When Ba3O9Sm4 in No. 146 is calculated with r2SCANh (remark: 4f levels left out), the calculated least direct gap is 4.44 eV and the calculated band gap with spin-orbit coupling is 4.40 eV.
When CoPd5Sb3 in Amm2 (double counting: fixed, bands: r2scan, kelvin: 600) is calculated with r2SCAN+DMFT at 600 K with a fixed double counting, the magnetic ions' share of the states at the poorer edge of the gap by DMFT, taken as 0 if there is no gap or a wide band sets it is 0.00 %.